{"compound": "NbV3O8", "space_group": "No. 12", "method": "r2SCAN", "remark": "doubtful: the cell and its end members may not have kept one structure", "energy relative to the composition-weighted average of VO2 and NbO2 in their Cmcm forms [meV per atom]": -27.3}